Computed values

chlorine grain boundary diffusion in fcc copper at the Σ9 (221)[1-10] symmetric tilt GB; r2SCAN meta-GGA (remark: this method missed its lab check); Cl_Cu–V_Cu pair migration barrier along [1-10] 0.64 eV; Cl_Cu–V_Cu pair migration barrier along [11-4] 0.72 eV; Cl interstitial(cy) migration barrier along [11-4] 0.62 eV